gas-phase DEA reaction AsO2Br + e⁻ → AsOBr + O⁻ by PBE0-D3(BJ)//ωB97X-D3(BJ) (remark: not checked against measurements) → thermodynamic energy threshold E_thr at 0 K 1.43 eV
clean ruthenium (0001) surface, reaction HfCp(NMe2)3 → C11H22HfN3* + H* (by C-H scission; HfCp(NMe2)3 = (cyclopentadienyl)tris(dimethylamido)hafnium) at a full inhibitor layer of (dimethylamino)trimethylsilane (bound by SiMe3(NMe2) → SiC5H14N* + ½ H2; 1.9 per nm²), 1.57 nm² supercell by r2SCAN+rVV10 (remark: not checked against measurements; an unconfirmed saddle; the inhibitors move aside, over an unknown barrier) → saddle-point energy relative to the isolated reactants 0.39 eV, barrier height measured from the adsorbed state 0.64 eV, change in transition-state energy on inhibition, inhibited minus uninhibited, most favourable site on each surface 3.44 eV